Calculated properties

At the DFT (PBEsol) level, the (010) surface plane of ordered PbS0.6Se0.4 (Immm) (12.2 Å thin film) (remark: doubtful: it includes the strain energy of another functional's geometry) shows a surface energy of 0.23 J/m². According to GFN1-xTB (tight binding), MgCdGa4O8 (F-43m) has a volume of 11.6 Å³ per atom. At the DFT (PBEsol) level, InGaO3 (R32) shows a lattice constant a of 5.273 Å and a lattice constant c of 13.89 Å. According to DFT (PBEsol), a neutral Zn vacancy (site 1 of 2) in ordered Mg0.5Zn0.5O (C2/m) (24-atom cell, μ_i = μ_i(pure element)) has a formation energy of 4.46 eV. At the optB88-vdW level, Hf2TiSnO8 (Immm) (remark: doubtful: it includes the strain energy of another functional's geometry) shows an energy of mixing from HfTiO4 and HfSnO4 in the Cmmm structure of 15.58 meV/atom. At the PET-OMAD-S (machine-learned potential) level, Be3Cu (C2/m) shows a lowest optical phonon at the zone centre (negative if imaginary) of 134.5 cm⁻¹. At the r2SCAN meta-GGA level, Al4P2AsSb (R3m) shows a lattice constant a of 4.027 Å and a lattice constant c of 39.59 Å. According to DFT (PBEsol), the (100) surface plane of NdMn2Si2 (I4/mmm) (3.9 Å thin film) has a calculated band gap of 0.00 eV. According to DFT (PBE), the (010) surface of SnGeSTe (Cm) (4.2 Å film) has a surface energy of 0.15 J/m². According to PBE+D3(BJ), a 2D sheet of ordered SnS0.5Se1.5 (Cm) (1L) (remark: doubtful) has an electron affinity of 5.18 eV. According to r2SCAN meta-GGA, the (110) surface of half-Heusler NbRuSb (F-43m) (10.9 Å film) has a surface energy of 1.98 J/m². According to DFT (PBE), the (100) surface of CoNiSi4 (C2/m) (18.6 Å film) has a work function of 4.91 eV. At the r2SCAN meta-GGA level, the (110) surface plane of B2 CoTi (16.9 Å thin film) (remark: doubtful: it includes the strain energy of another functional's geometry) shows a surface energy of 2.27 J/m². According to DFT (PBEsol), In-site Cd (site 2 of 2) in In2GaSb3 (P3m1) (1 out of 8) has a density of states within about 0.4 eV of the Fermi level of 0.186 states/eV per atom. At the rev-vdW-DF2 level, AsP3 (R-3m) (remark: doubtful: differences from other cells or methods may come from unequal k-meshes, smearings or other settings) shows a bulk modulus of 53 GPa. According to PBE+D3(BJ), a 2D sheet of NbS2 (niobium disulfide) (P63/mmc) (1L) has a cleavage energy of 0.59 J/m².